First-principles data

Q: What does r²SCAN give for Ga(i)^{0} in GaCo2Hf (space group P6_3/mmc, No. 194) (32-atom supercell) (remark: doubtful)?
A: The maximum host-atom displacement is 2.347 Å.

Q: What does r²SCAN give for B(i)^{0} in Cu6Pt5 (space group P1, No. 1) (33-atom supercell)?
A: The maximum host-atom displacement is 0.156 Å.

Q: What does r²SCAN give for In(i)^{0} in Al3InAs3Sb (space group R3m, No. 160) (32-atom supercell)?
A: The maximum host-atom displacement is 0.171 Å.

Task: estimate the r²SCAN result for a neutral C interstitial in MnFeHfSi2 (space group I-4m2) (25-atom cell).
Answer: maximum host-atom displacement 0.079 Å

Q: What does r²SCAN give for C(i)^{0} in PdIrLa4Te2 (space group P2/m, No. 10) (32-atom supercell)?
A: The maximum host-atom displacement is 1.626 Å.

Task: estimate the r²SCAN result for Cs(i)^{0} in AuPdCs2O4 (space group Amm2, No. 38) (32-atom supercell).
Answer: maximum host-atom displacement 0.600 Å

Task: estimate the r2SCAN+D3(BJ) result for Xe(i)^{0} in Al2Mg2Se3Te2 (space group P-3m1, No. 164) (63-atom supercell).
Answer: maximum host-atom displacement 0.344 Å

Task: estimate the r²SCAN result for a neutral Zn-on-Al antisite in Y2ZnAl (space group Amm2) (24-atom cell).
Answer: maximum host-atom displacement 0.110 Å

Q: What does r²SCAN give for N(i)^{0} in Sn4V6Zr (space group C2/m, No. 12) (33-atom supercell)?
A: The maximum host-atom displacement is 0.066 Å.

Task: estimate the r²SCAN result for a neutral Cu interstitial in MgCdZn5O7 (space group R3m) (42-atom cell).
Answer: maximum host-atom displacement 0.467 Å

Task: estimate the r²SCAN result for H(i)^{0} in TlGeVCl6 (space group P312, No. 149) (27-atom supercell).
Answer: maximum host-atom displacement 0.827 Å

Task: estimate the r²SCAN result for O(i)^{0} in Ag2CaSi2 (space group I4/mmm, No. 139) (25-atom supercell).
Answer: maximum host-atom displacement 0.206 Å

Task: estimate the r²SCAN result for a neutral F interstitial in In2GaBP4 (space group Pm) (32-atom cell).
Answer: maximum host-atom displacement 1.498 Å

Task: estimate the r²SCAN result for v(Mg)^{0} in AlAgAu4Mg2 (space group R-3m, No. 166) (32-atom supercell).
Answer: maximum host-atom displacement 0.449 Å

Q: What does r²SCAN give for a neutral Li interstitial in La3CdAlS7 (space group P63) (24-atom cell)?
A: The maximum host-atom displacement is 0.239 Å.

Task: estimate the r²SCAN result for Mg(i)^{0} in D019 YMg3 (24-atom supercell).
Answer: maximum host-atom displacement 2.161 Å

Task: estimate the r²SCAN result for a neutral Se interstitial in BeZnSe2 (space group Cm) (32-atom cell).
Answer: maximum host-atom displacement 1.120 Å

Q: What does GGA-PBEsol give for Rb(i)^{0} in TcRb2F6 (space group P-3m1, No. 164) (27-atom supercell)?
A: The maximum host-atom displacement is 1.875 Å.

Task: estimate the r²SCAN result for v(Ni)^{0} (site 3 of 3) in Al4Ni5Zr (space group P4/mmm, No. 123) (40-atom supercell).
Answer: maximum host-atom displacement 0.086 Å

Q: What does r²SCAN give for H(i)^{0} in Co6FeGe (space group P-6m2, No. 187) (24-atom supercell)?
A: The maximum host-atom displacement is 0.052 Å.

Q: What does r²SCAN give for Pb(i)^{0} in Sn2Pb6Se3Te5 (space group Amm2, No. 38) (32-atom supercell)?
A: The maximum host-atom displacement is 0.764 Å.

Q: What does r²SCAN give for O(i)^{0} in Sn3InLa12 (space group P4/mmm, No. 123) (32-atom supercell)?
A: The maximum host-atom displacement is 0.254 Å.

Task: estimate the r²SCAN result for Ti(i)^{0} in Ti2N (space group P-3m1, No. 164) (27-atom supercell).
Answer: maximum host-atom displacement 0.219 Å

Q: What does r²SCAN give for O(i)^{0} in Al3NiPtCoZr3 (space group P3, No. 143) (27-atom supercell)?
A: The maximum host-atom displacement is 0.315 Å.

Q: What does HSE give for O(i)^{0} in ordered Mg0.125Zn0.875O (space group C2/m, No. 12) (48-atom supercell)?
A: The maximum host-atom displacement is 0.691 Å.

Q: What does r²SCAN give for As(i)^{0} in La8AsTe4S3 (space group R-3m, No. 166) (32-atom supercell)?
A: The maximum host-atom displacement is 0.354 Å.

Task: estimate the r²SCAN result for C(i)^{0} in Nb3TaC2N2 (space group P-6m2, No. 187) (32-atom supercell).
Answer: maximum host-atom displacement 0.374 Å

Q: What does r2SCAN+D3(BJ) give for O(i)^{0} in HfTe2 (space group P6_3mc, No. 186) (24-atom supercell)?
A: The maximum host-atom displacement is 1.034 Å.

Task: estimate the r²SCAN result for a neutral Cu interstitial in Lu2GeSiO7 (space group Cm) (33-atom cell).
Answer: maximum host-atom displacement 0.954 Å

Task: estimate the r²SCAN result for O(i)^{0} in Al6InScN8 (space group P3m1, No. 156) (48-atom supercell).
Answer: maximum host-atom displacement 0.875 Å

Task: estimate the r²SCAN result for La(i)^{0} in BiLa4AsSe2 (space group P2/m, No. 10) (32-atom supercell).
Answer: maximum host-atom displacement 0.523 Å

Task: estimate the r²SCAN result for O(i)^{0} in Al4SrBaO8 (space group Imm2, No. 44) (28-atom supercell).
Answer: maximum host-atom displacement 1.090 Å